DFT results

polar o-phase (Pca21) Hf0.5Zr0.5O2 (001) layer between two grounded W (001) contacts, 8 cation planes thick, ordered alloy, bcc W strained to fit the film, abrupt single-domain model, polarization counted from cubic fluorite, at the interface that the polarization points toward; r²SCAN+rVV10 (remark: not checked against measurements; the electrode is strained by up to 5.2%); number of contacts from film O to electrode W, normalized by interface area 9.5 per nm²; minimum d(O–W) across the interface (film O, electrode W) 2.04 Å; ⟨d⟩ of O(film)–W(electrode) contacts 2.18 Å; number of contacts from film Zr to electrode W, normalized by interface area 17.0 per nm²; minimum d(Zr–W) across the interface (film Zr, electrode W) 2.79 Å; ⟨d⟩ of Zr(film)–W(electrode) contacts 3.37 Å